Simulation summary

According to r2SCAN shifted to the HSE06 gap, TmNaS$_{2}$ (#166) has a refractive index n (λ → ∞) of 2.19, an electronic dielectric constant of 4.81, a n(589 nm) of 2.29, a double refraction at long wavelengths of 0.107, a birefringence Δn at 589 nm of 0.131 and an Abbe's number of 17. According to r2SCAN+rVV10 shifted to the HSE06 gap, Mg$_{2}$Cs$_{2}$SbAs (#99) has a refractive index n (λ → ∞) of 2.64, an electronic dielectric constant of 6.98, a n(589 nm) of 3.05, a double refraction at long wavelengths of 0.073, a birefringence Δn at 589 nm of 0.159 and an absorption threshold for vertical transitions at α = 1 μm⁻¹ of 1.89 eV. At the r2SCAN shifted to the HSE06 gap level, V$_{2}$EuK$_{3}$O$_{8}$ (#11) shows a refractive index n (λ → ∞) of 1.80, an electronic dielectric constant of 3.25, a n(589 nm) of 1.84, a double refraction at long wavelengths of 0.023, a birefringence Δn at 589 nm of 0.033 and an Abbe's number of 30. At the r2SCAN shifted to the HSE06 gap level, KNiIO$_{6}$ (potassium nickel(IV) periodate) (#149) shows a refractive index n (λ → ∞) of 2.06, an electronic dielectric constant of 4.24, a n(589 nm) of 2.18, a double refraction at long wavelengths of 0.279, a birefringence Δn at 589 nm of 0.364 and an Abbe's number of 10. At the r2SCAN+rVV10 shifted to the HSE06 gap level, C$_{16}$H$_{17}$N$_{3}$O$_{2}$ (#2) shows a refractive index n (λ → ∞) of 1.74, an electronic dielectric constant of 3.02, a n(589 nm) of 1.78, a double refraction at long wavelengths of 0.156, a birefringence Δn at 589 nm of 0.174 and an Abbe's number of 26. At the r2SCAN+U shifted to the HSE06 gap level, orthorhombic VGdO$_{3}$ shows a refractive index n (λ → ∞) of 2.22, an electronic dielectric constant of 4.92, a n(589 nm) of 2.35, a double refraction at long wavelengths of 0.063, a birefringence Δn at 589 nm of 0.128 and an absorption threshold for vertical transitions at α = 1 μm⁻¹ of 2.36 eV. According to r2SCAN shifted to the HSE06 gap, RuCd$_{2}$Ag$_{3}$O$_{6}$ (#12) has a refractive index n (λ → ∞) of 2.63, an electronic dielectric constant of 6.89, a n(589 nm) of 3.10, a double refraction at long wavelengths of 0.013, a birefringence Δn at 589 nm of 0.478 and an absorption threshold for vertical transitions at α = 1 μm⁻¹ of 1.72 eV. At the r2SCAN+rVV10 shifted to the HSE06 gap level, K$_{6}$ICl$_{5}$ (#12) shows a refractive index n (λ → ∞) of 1.59, an electronic dielectric constant of 2.51, a n(589 nm) of 1.61, a double refraction at long wavelengths of 0.001, a birefringence Δn at 589 nm of 0.001 and an Abbe's number of 42. According to r2SCAN shifted to the HSE06 gap, BeSr$_{2}$Ge$_{2}$O$_{7}$ (#113) has a refractive index n (λ → ∞) of 1.72, an electronic dielectric constant of 2.96, a n(589 nm) of 1.74, a double refraction at long wavelengths of 0.041, a birefringence Δn at 589 nm of 0.043 and an Abbe's number of 55. According to r2SCAN shifted to the HSE06 gap, ZnNaPOS$_{3}$ (#1) has a refractive index n (λ → ∞) of 2.01, an electronic dielectric constant of 4.04, a n(589 nm) of 2.07, a double refraction at long wavelengths of 0.197, a birefringence Δn at 589 nm of 0.224 and an Abbe's number of 25. According to r2SCAN+U shifted to the HSE06 gap, CrMnNaF$_{6}$ (#150) has a refractive index n (λ → ∞) of 1.48, an electronic dielectric constant of 2.19, a n(589 nm) of 1.49, a double refraction at long wavelengths of 0.017, a birefringence Δn at 589 nm of 0.019 and an Abbe's number of 61. At the r2SCAN+rVV10 shifted to the HSE06 gap level, C$_{14}$H$_{8}$Cl$_{2}$N$_{2}$O$_{4}$ (#2) shows a refractive index n (λ → ∞) of 1.96, an electronic dielectric constant of 3.83, a n(589 nm) of 2.14, a double refraction at long wavelengths of 0.541, a birefringence Δn at 589 nm of 0.645 and an absorption threshold for vertical transitions at α = 1 μm⁻¹ of 2.31 eV. According to r2SCAN shifted to the HSE06 gap, Ta$_{2}$AcTlO$_{7}$ (#123) has a refractive index n (λ → ∞) of 2.05, an electronic dielectric constant of 4.22, a n(589 nm) of 2.10, a double refraction at long wavelengths of 0.057, a birefringence Δn at 589 nm of 0.058 and an Abbe's number of 34. According to r2SCAN+rVV10 shifted to the HSE06 gap, Ag$_{2}$Rb$_{3}$CsP$_{2}$ (#6) has a refractive index n (λ → ∞) of 2.50, an electronic dielectric constant of 6.25, a n(589 nm) of 3.09, a double refraction at long wavelengths of 0.358, a birefringence Δn at 589 nm of 0.914 and an absorption threshold for vertical transitions at α = 1 μm⁻¹ of 2.06 eV. At the r2SCAN+rVV10 shifted to the HSE06 gap level, Cu$_{2}$FrBrCl$_{2}$ (#11) shows a refractive index n (λ → ∞) of 1.88, an electronic dielectric constant of 3.52, a n(589 nm) of 1.92, a double refraction at long wavelengths of 0.049, a birefringence Δn at 589 nm of 0.053 and an Abbe's number of 29. According to r2SCAN+rVV10 shifted to the HSE06 gap, CsRbSn$_{2}$Sb$_{2}$ (P3m1, No. 156) has a refractive index n (λ → ∞) of 3.23, an electronic dielectric constant of 10.4, a n(589 nm) of 3.96, a double refraction at long wavelengths of 0.380, a birefringence Δn at 589 nm of 1.182 and an absorption threshold for vertical transitions at α = 1 μm⁻¹ of 0.86 eV. At the r2SCAN shifted to the HSE06 gap+SOC level, BiSr$_{4}$NTe (#107) shows a refractive index n (λ → ∞) of 2.62, an electronic dielectric constant of 6.89, a n(589 nm) of 3.04, a double refraction at long wavelengths of 0.073, a birefringence Δn at 589 nm of 0.137 and an absorption threshold for vertical transitions at α = 1 μm⁻¹ of 1.51 eV. At the r2SCAN+U shifted to the HSE06 gap level, MnNi$_{2}$GeO$_{6}$ (#146) shows a refractive index n (λ → ∞) of 2.41, an electronic dielectric constant of 5.82, a n(589 nm) of 2.62, a double refraction at long wavelengths of 0.012, a birefringence Δn at 589 nm of 0.034 and an absorption threshold for vertical transitions at α = 1 μm⁻¹ of 2.80 eV. At the r2SCAN shifted to the HSE06 gap level, CsYP2O7 (P2_1/c, No. 14) shows a refractive index n (λ → ∞) of 1.58, an electronic dielectric constant of 2.51, a n(589 nm) of 1.60, a double refraction at long wavelengths of 0.017, a birefringence Δn at 589 nm of 0.019 and an Abbe's number of 70. At the r2SCAN shifted to the HSE06 gap level, Na6Cu9(PO4)8 (P-1) shows a refractive index n (λ → ∞) of 1.73, an electronic dielectric constant of 2.99, a n(589 nm) of 1.76, a double refraction at long wavelengths of 0.065, a birefringence Δn at 589 nm of 0.079 and an Abbe's number of 26. At the r2SCAN+rVV10 shifted to the HSE06 gap level, NaGaI2 (P4/mmm) shows a refractive index n (λ → ∞) of 2.44, an electronic dielectric constant of 5.97, a n(589 nm) of 2.85, a double refraction at long wavelengths of 0.015, a birefringence Δn at 589 nm of 0.073 and an absorption threshold for vertical transitions at α = 1 μm⁻¹ of 2.01 eV. At the r2SCAN+U shifted to the HSE06 gap level, Ga$_{2}$MnAc$_{3}$O$_{9}$ (#12) shows a refractive index n (λ → ∞) of 2.10, an electronic dielectric constant of 4.43, a n(589 nm) of 2.18, a double refraction at long wavelengths of 0.069, a birefringence Δn at 589 nm of 0.128 and an absorption threshold for vertical transitions at α = 1 μm⁻¹ of 2.60 eV. At the r2SCAN+rVV10 shifted to the HSE06 gap level, C$_{12}$H$_{16}$NiS$_{8}$ (#1) shows a refractive index n (λ → ∞) of 3.44, an electronic dielectric constant of 11.9, a n(589 nm) of 1.92, a double refraction at long wavelengths of 3.231, a birefringence Δn at 589 nm of 0.564 and an absorption threshold for vertical transitions at α = 1 μm⁻¹ of 0.34 eV. At the r2SCAN+rVV10 shifted to the HSE06 gap level, C$_{14}$H$_{12}$ClCoN$_{11}$ (#4) shows a refractive index n (λ → ∞) of 1.75, an electronic dielectric constant of 3.05, a n(589 nm) of 1.78, a double refraction at long wavelengths of 0.060, a birefringence Δn at 589 nm of 0.064 and an Abbe's number of 33.